Computed values

| compound | system | functional | remark | initial-state oxygen 1s core-electron binding energy minus its mean value in the film without defects [eV] | initial-state O 1s core-level binding energy shift relative to the same atom in the defect-free structure [eV] |
|---|---|---|---|---|---|
| amorphous In-Ga oxide (In:Ga = 2:1) | O atom (bonded to 1 In and 2 Ga; 3.02 Å from the defect) at an O vacancy holding one H (charge +1; as H on metal; the missing O was bonded to 2 In and 2 Ga; nearest metals Ga at 2.0 Å, In at 2.0 Å, In at 2.2 Å, Ga at 2.5 Å and Ga at 3.7 Å) | DFT-r2SCAN | not checked against measurements; a learned potential made the glass; without the cell's charged background, about 0.2 eV higher per unit of positive charge; with the core hole its sign may differ | 0.01 | 0.06 |
| a-In-Ga-O (cation ratio In:Ga = 1:5) | O atom (bonded to 1 In and 2 Ga; 2.78 Å from the defect) at an O vacancy (charge +2; the missing O was bonded to 3 Ga; nearest metals Ga at 1.4 Å, Ga at 2.2 Å, Ga at 2.4 Å, Ga at 3.4 Å and Ga at 3.5 Å) | DFT-r2SCAN | not checked against measurements; a learned potential made the glass; the structure isn't a minimum in HSE06; includes a lasting rearrangement of the glass; without the cell's charged background, about 0.2 eV higher per unit of positive charge; with the core hole its sign may differ | -0.24 | 0.39 |